Simulation summary

MACE-MPA-0 (machine-learned potential) predicts that PbAg2O2 (C2/c) has an enthalpy of formation of -0.65 eV/atom.

r2SCAN gives CuAg2Al (I4/mmm) (on the lattice of CuAg2In) a density of states within about 0.2 eV of the Fermi energy of 0.314 states/eV per atom and a mean Fermi speed of 11.20 10⁵ m/s.